{"formula": "monoclinic AlMn5Pt6", "sg": "C2/m, No. 12", "xc": "GGA-PBEsol", "remark": "not the ground state", "mean bond length between the Al site and its 12 nearest neighbours [Å]": 2.749}
{"formula": "Al3Cu7", "sg": "Cm", "xc": "GGA-PBEsol", "mean bond length between the Al site and its 12 nearest neighbours [Å]": 2.660}